Simulation summary

r2SCAN+rVV10 gives Mg/Ta co-substituted wurtzite GaN with cation-site fractions of 25% Mg and 12.5% Ta (fully relaxed, single Ga30Mg12Ta6N48 SQS, single domain) an e33 (clamped-ion) of -0.76 C/m², an internal-relaxation part of the piezoelectric stress coefficient e33 of 2.02 C/m² and a clamped-ion elastic modulus C33 of 397 GPa. rev-vdW-DF2//r2SCAN+rVV10 predicts that an inhibitor layer of (diethylamino)trimethylsilane (bound by SiMe3(NEt2) + H* → SiC3H9* + C4H11N) on methylated amorphous SiO2 (a model of SiOCH), with 2.8 Si-CH3 and 1.4 OH per nm² (1.45 nm² cell) (remark: r2SCAN+rVV10 missed its lab check on layers' densities and losses; another form might fill its gaps; one patch of a glass that a learned potential made; the slab may have a lower form) has a saturation coverage, until sites run out or further molecules gain over 0.5 eV less than the first of 0.7 molecules per nm². LC-ωPBE-D3(BJ)/SMD//B3LYP-D4 with no outer waters and a literature proton hydration energy predicts that the formation of the [Si(H2SiO4)(H3SiO4)(OH)2]⁻ anion by H⁺ release from aqueous [Si(H3SiO4)2(OH)2] (ligand, in any protonation state: silicate) (remark: the same calculation in ωB97M-V/SMD missed its lab check; the method's mean absolute error on like measurements is 4.1 log units) has a −log₁₀ K_a (T = 25 °C) of 8.8. RPBE//rev-vdW-DF2 gives the reaction cyclo[CH2CH2CH2CH2CH2CH2]* → cyclo[CH2CH2CH2CH2CH2CH]* + H* on Ru(10-11) a transition-state energy relative to the gas-phase reactant of 1.07 eV.